the gas-phase ion-pair formation e⁻ + GeMe(NMe2) → GeMe⁻ + NMe2⁺ (rearranged) + e⁻ was studied in r2SCAN-D4//ωB97X-D3(BJ) (remark: not checked against measurements), where its E_th (thermochemical, 0 K) equals 8.16 eV. Within ωB97M-V//ωB97X-D3(BJ), the gas-phase dissociative ionization e⁻ + PH(NEtMe)2 → PH(NEtMe)⁺ + NEtMe + 2 e⁻ (remark: not checked against measurements) is found to have an E_th (thermochemical, 0 K) of 9.38 eV. the gas-phase ion-pair formation e⁻ + Pt(C2Me2)(CO)2 → Pt(CO)2⁻ + MeC≡CMe⁺ + e⁻ (C2Me2: 2-butyne) was studied in PBE0-D3(BJ)//ωB97X-D3(BJ) (remark: not checked against measurements), where its E_th (thermochemical, 0 K) equals 9.45 eV. the gas-phase dissociative electron attachment e⁻ + TiH(vinyl)3 → TiH(vinyl)2⁻ (rearranged) + C2H3 was studied in r2SCAN-D4//ωB97X-D3(BJ) (remark: not checked against measurements), where its E_th (thermochemical, 0 K) equals 2.24 eV.